tetragonal BaLa2O2 (I4/mmm) was studied in r²SCAN, where its maximum local magnetic moment equals 0.24 μ_B, its net magnetization equals 0.00 T, its absolute value of the spin polarization at E_F equals 0.00 % and its energy of the lowest non-ferromagnetic order relative to the ferromagnetic state equals -7 meV per magnetic atom.
monoclinic Sr2YBiO6 (P21/c) was studied in an optimally tuned hybrid (PBE-based, with a spin-orbit correction), where its theoretical E_g,dir − E_g,fund (OT hybrid functional) equals 0.23 eV.
CaRh2Si2 (I4/mmm) was studied in GGA-PBEsol, where its average volume per atom equals 16.3 Å3/atom.
orthorhombic YScTe6 (Amm2) was studied in r2SCAN+rVV10, where its average volume per atom equals 29.0 Å3/atom.
hexagonal LiPt4InBi3 (P-6m2) was studied in r²SCAN, where its theoretical bandgap equals 0.00 eV.
Within r2SCAN, from the optical spectrum, orthorhombic NiAlSi (Cmce) is found to have a free-carrier plasma frequency ω_p of 5.98 eV.
Within r²SCAN, the (103) surface of Ta3Ru (P4/mmm) is found to have an E_surf of 2.91 J m⁻².
triclinic SiP4Se2 (P-1) was studied in r2SCAN+rVV10, where its E_form equals -0.18 eV/atom.